First-principles data

formula	symmetry	system	theory	remark	result
gaseous Co(CO)2(NO)(NH3)⁻	-	doublet, anion of: amminedicarbonyl(nitrosyl)cobalt	ωB97X-D3(BJ)	the ion is at best metastable	Hirshfeld charge on the Co atom -0.12 e; Hirshfeld charge on each carbonyl ligand -0.28 e; Hirshfeld charge on the nitrosyl ligand -0.45 e; Hirshfeld charge on the ammine ligand 0.12 e; Hirshfeld spin population on the Co atom -0.93; Hirshfeld spin population on each carbonyl ligand 0.20
dissociative electron ionisation of an isolated TeO2Cl2 molecule giving neutral TeO2Cl, Cl⁺ and 2 outgoing electrons	-	-	B2GP-PLYP-D3(BJ)//ωB97X-D3(BJ)	not checked against measurements	thermochemical threshold energy at 0 K 15.19 eV
near-interface N-Ga3 dangling bond for HfO2 on GaN(0001)	-	depth 1.3 Å in GaN from interface 2, HfO2/GaN(000-1), N face, EF = E_VBM of GaN, chemical potential set by molecular H2	HSE	one site in one model; the defect moves or rebonds away from this site; not checked against measurements	formation energy from the H-passivated site (charge +1) 0.87 eV
tetragonal (P42/nmc) HfO2 with Mg on 3.12% of the cation sites and compensating vacancies on 1.56% of the O sites	-	clamped to the polar phase's (001) plane at -2% biaxial strain, in its own lowest orientation, one quasi-random Hf31MgO63 cell	r²SCAN+rVV10	-	effective coordination number of Mg 5.0; mean bond length of Mg 2.071 Å; effective coordination number of Hf 6.5; mean bond length of Hf 2.123 Å; effective coordination number of O 3.3; mean bond length of O 2.122 Å
zinc-blende Si0.5Ge0.5	F-43m, cubic	N substitutional on Si (N_Si), ordered alloy, 0 charge state, Td symmetry	r²SCAN	the cell may be too small; may depend on the cell's size and k-points	mean distance from N to 4 Ge neighbours (for the defect's N) 2.145 Å; net spin moment 1 μB
Nd-substituted wurtzite GaN (25% cation-site substitution)	-	stress-free, Ga36Nd12N48 SQS supercell, one configuration	r²SCAN+rVV10	not checked against measurements	lattice constant a 3.363 Å; lattice constant c 5.366 Å
boron-doped Si3Ge (P-4m2) containing 3.8×10²⁰ cm⁻³ of substitutional B_Ge (3.12% of that sublattice)	-	ordered alloy, periodically repeated neutral dopants, lattice constants fixed at the undoped r2SCAN values, no SOC	r²SCAN	not checked against measurements	dopant scattering potential for holes (rms matrix element times cell volume, between states 0.49 Å⁻¹ apart and 0.25 eV from the band edge) 16 eV Å³
*CH2CH → *CH2C + *H on the N/Ti-terminated TiN(100) facet	-	-	rev-vdW-DF2	not checked against measurements	reaction energy (each species adsorbed separately) 0.81 eV
amorphous Ga-Zn oxide (Ga:Zn = 1:5)	-	O atom (bonded to 1 Ga and 2 Zn; 2.96 Å from the defect) at an O vacancy (charge 0; the missing O was bonded to 4 Zn; nearest metals Zn at 1.4 Å, Zn at 1.9 Å, Zn at 1.9 Å, Ga at 3.3 Å and Zn at 3.5 Å)	r²SCAN	such values missed their lab check; a learned potential made the glass	quadrupole coupling C_Q of ¹⁷O 3.10 MHz; field-gradient asymmetry η 0.75
CH3NH(a) → CH3N(a) + H(a) on the Si-terminated (110) face of Mo5Si3	-	-	harmonic transition-state theory on optB88-vdW//rev-vdW-DF2	the same calculation in rev-vdW-DF2 missed its lab check on barriers	log10 of the forward rate constant in s⁻¹ (200 °C) 0.7; log10 of the forward rate constant in s⁻¹ (300 °C) 2.9; log10 of the forward rate constant in s⁻¹ (400 °C) 4.4; log10 of the backward rate constant in s⁻¹ (300 °C, per site at unit coverages) -1.1
a-Si3N4 with 4.3 NH2/nm² and 4.3 NH/nm²	-	reaction [C2F3O2]* + HfCl4 → Cl* + [C2F3O2]HfCl3 at a full inhibitor layer of CF3COOH (bound by CF3COOH + NH2* → C2O2F3* + NH3; 3.4 per nm²), less one molecule per cell,, 1.16 nm² supercell	optB88-vdW//r²SCAN+rVV10	not checked against measurements; its edge-sharing tetrahedra may be unusually reactive; one patch of a glass that a learned potential made; the slab has a lower form	transition-state energy (relative to the separated reactants) 0.83 eV; activation barrier (from the adsorbed state) 1.87 eV; reaction energy (from the separated reactants to the adsorbed products) 0.00 eV; reaction energy (from the separated reactants to the separated products) 0.44 eV
Mg-Zr codoped zincblende AlN with 16.7% and 16.7% of the cations replaced, respectively	-	stress-free, Al32Mg8Zr8N48 SQS supercell, one configuration	HSE06 on r²SCAN+rVV10 geometries	this method missed its lab check	calculated band gap (counting any defect levels) 3.2 eV